At the r²SCAN+rVV10 level, antipolar orthorhombic (Pbca) ZrO2 with Y on 3.12% of the cation sites and V on 3.12% of the cation sites (stress-free, one quasi-random Zr30YVO64 cell) (remark: not checked against measurements) shows a total energy relative to the ferroelectric orthorhombic phase (Pca21) of -5.7 meV per formula unit.
At the HSE06 on r²SCAN geometries level, an O atom (bonded to 4 In; 2.96 Å from the defect) at an O vacancy holding two H (charge +2; as one H on metal and a hydroxyl; the missing O was bonded to 1 In and 2 Ga; nearest metals Ga at 2.0 Å, Ga at 2.1 Å, In at 2.4 Å, In at 3.0 Å and Ga at 3.7 Å) in amorphous In-Ga oxide (In:Ga = 2:1) (remark: such values missed their lab check; a learned potential made the glass) shows a ¹⁷O quadrupole coupling constant (C_Q) of 2.16 MHz.
According to r²SCAN, a Zn atom (bonded to 4 O; 3.60 Å from the defect) at an O vacancy (charge 0; the missing O was bonded to 2 Ga and 1 Zn; nearest metals Ga at 1.0 Å, Ga at 2.0 Å, Zn at 2.4 Å, Zn at 3.1 Å and Zn at 3.6 Å) in amorphous In-Ga-Zn oxide (In:Ga:Zn = 1:3:6) (remark: such values missed their lab check; a learned potential made the glass; the sign means little, as η is near 1) has a zinc-67 quadrupolar coupling C_Q of 16.4 MHz and an electric-field-gradient (EFG) asymmetry η of 0.94.
According to r²SCAN+rVV10//rev-vdW-DF2, Hf(HCl)Cp(NH)Cl2 adsorbed on Hf/N-terminated HfN(100) (remark: the same calculation in rev-vdW-DF2 missed its lab check; an adsorbate's ring lies on the surface, and has nearly left its metal; some starts fell apart, so it may be short-lived) has an E_f [Hf(s)/CH4(g)/HCl(g)/NH3(g)/H2(g) references] of -2.93 eV.
According to rev-vdW-DF2, a bilayer of ZrSSe (S-Zr-Se from the bottom) midway between AbC AbC and AbC BcA stacking (sites lettered from the bottom, anions in capitals) (remark: not checked against measurements) has a potential step ΔV (upper minus lower vacuum) of -90.8 mV.
According to r²SCAN+rVV10, Cl-adsorbed Pd(111) (θ = 1.3 Cl/nm², initially adsorbate-free surface) (surface area of 0.79 nm² per cell) (remark: its electronic state is in doubt; r2SCAN+rVV10's magnetism here may be an artefact) has a n_bb,broken per simulation cell of 0.
According to r²SCAN, Pca2₁ ZrO2 with 6.25% Mg on cation sites, compensated by vacancies on 3.12% of O sites ((111) film, 0% biaxial strain, Zr30Mg2O62 SQS cell, homogeneous polarization switching via Pbcm with O crossing the cation planes) (remark: not checked against measurements) has a ferroelectric switching barrier of 160.8 meV per formula unit, an end-point energy difference of the switching path (final minus initial) at fixed dopant arrangement of 21.8 meV per formula unit and a half the switched polarization along c of 72.7 μC cm⁻².
At the r²SCAN+rVV10 level, a gain peak (mostly the N-C stretch of CH3 bonded to N; the lower in wavenumber of 2 such) in the infrared difference spectrum (after less before, reacting groups only, field normal to the surface, 20 cm-1 line width) of the step Hf(NEtMe)4 → Hf(NEtMe)3* + NEtMe* on clean (100) face of silicon with p(2×2)-ordered buckled dimers (in-plane cell area of 1.2 nm²) (remark: not checked against measurements; the product may have lower forms) shows an IR intensity gain per cell, expressed as a single line of equal peak height of 9.7 km/mol.